r2SCAN+U predicts that triclinic Ca5Mn5O24Sr3Ti3 (P1, no. 1) has a C45 of -1.9 GPa, a C46 of -1.7 GPa and a C56 of 1.3 GPa. r²SCAN gives orthorhombic AuBaS3Y (Cmcm, no. 63) a C44 of 15.6 GPa, a C55 of 25.9 GPa and a C66 of 37.3 GPa. r2SCAN+rVV10 predicts that C12H11NO3 (P-1) has a C24 of 3.9 GPa, a C25 of 5.9 GPa, a C26 of 0.1 GPa, a C34 of 4.1 GPa, a C35 of -0.7 GPa and a C36 of 1.0 GPa. r²SCAN gives monoclinic K3O10S2V (P21, no. 4) a C46 of 0.3 GPa. r²SCAN predicts that cubic HfMgRhZn (F-43m, no. 216) has a C11 of 170 GPa, a C12 of 110 GPa and a C44 of 69.9 GPa. r²SCAN predicts that Bi4V2O11 (P1) has a C44 of 19.3 GPa, a C55 of 14.9 GPa, a C66 of 15.0 GPa, a C14 of 3.9 GPa, a C15 of -6.5 GPa and a C16 of -2.4 GPa. r²SCAN gives monoclinic Al2Eu3Ge4 (C2/m, no. 12) a C11 of 77.6 GPa, a C12 of 51.6 GPa, a C13 of 21.3 GPa, a C22 of 123 GPa, a C23 of 21.9 GPa and a C33 of 124 GPa. r2SCAN+U gives rhombohedral CaNi2O8P2 (R-3, no. 148) a C15 of -1.8 GPa. r²SCAN gives tetragonal Pd5Pt4 (I4/mmm, no. 139) (remark: elastically unstable) a C11 of 201 GPa, a C12 of 232 GPa, a C13 of 182 GPa, a C33 of 353 GPa, a C44 of 84.0 GPa and a C66 of 131 GPa. r²SCAN predicts that orthorhombic CuGa5LaNi (Imm2, no. 44) has a C44 of 34.3 GPa, a C55 of 38.9 GPa and a C66 of 66.0 GPa. r²SCAN gives tetragonal F5GaIn2 (P4/mmm, no. 123) a C11 of 44.8 GPa, a C12 of 6.7 GPa, a C13 of 22.9 GPa, a C33 of 100 GPa, a C44 of 5.5 GPa and a C66 of 4.8 GPa. r²SCAN predicts that La7Ni16 (I-42m) has a C11 of 132 GPa, a C12 of 87.2 GPa, a C13 of 96.1 GPa, a C33 of 130 GPa, a C44 of 36.5 GPa and a C66 of 34.8 GPa.